Task: estimate the MACE-MPA-0 (machine-learned potential) result for tetragonal Gd2Cu2In (P4/mbm) (remark: without LO-TO splitting).
Answer: top zone-centre optical mode 167 cm⁻¹

Q: What does HSE give for Sn4H8N2S2 (C2/c) (-1% biaxial strain in the (001) plane)?
A: The calculated Eg (direct) is 2.778 eV.